SrRuAlO6 [P312], neutral Sr interstitial, 27-atom cell
functional: r²SCAN
largest shift of a host atom: 0.469 Å

MgGa12 [Im-3, no. 204], neutral B at an interstitial site (B_{i}), supercell of 52 atoms
functional: PBEsol
remark: doubtful: the cell's symmetry or starting geometry may have kept it from a lower structure
largest shift of a host atom: 0.228 Å

K2Sc2Bi2Se [I4/mmm, no. 139], neutral missing Sc atom (VSc), supercell of 35 atoms
functional: r²SCAN
remark: doubtful: the cell, or its vacuum, may be too small for this result
largest shift of a host atom: 0.509 Å

YWN3 [Pmc21], neutral N interstitial, 30-atom cell
functional: r²SCAN
largest shift of a host atom: 0.571 Å

CaNi2SiAs [I4mm, no. 107], neutral As interstitial (As_{i}), supercell of 25 atoms
functional: r²SCAN
largest shift of a host atom: 1.067 Å

Y2CN2O2 [P63/mmc], neutral O interstitial, 42-atom cell
functional: HSE06
largest shift of a host atom: 0.890 Å

CaHfAg2Sb4 [P4mm, no. 99], neutral Ca interstitial (Ca_{i}), supercell of 32 atoms
functional: PBEsol
largest shift of a host atom: 2.090 Å

VGeO4 [I-4, no. 82], neutral Ge interstitial (Ge_{i}), supercell of 30 atoms
functional: r²SCAN
largest shift of a host atom: 0.755 Å